Computed values

Task: estimate the r2SCAN+rVV10 result for orthorhombic Na$_{2}$Pd$_{2}$Sb in No. 64.
Answer: magnetization M 0.00 μB per atom